First-principles data

[DFT-r2SCAN] Li2AuGa (space group F-43m): states at Fermi level with spin-orbit coupling = 0.28 per eV per atom
[DFT-r2SCAN] inverse perovskite Tb3InN: mean Bader basin volume (Tb) = 19.1 Å³, mean Bader basin volume (In) = 40.4 Å³, mean Bader basin volume (N) = 14.6 Å³
[DFT-r2SCAN] ErAsTe (space group Pnma): mean Bader charge (Er) = 1.73 e, mean Bader charge (As) = -0.65 e, mean Bader charge (Te) = -1.08 e
[DFT-r2SCAN] tetragonal MoPt6Au (space group P4/mmm): states at the Fermi level = 0.85 per eV per atom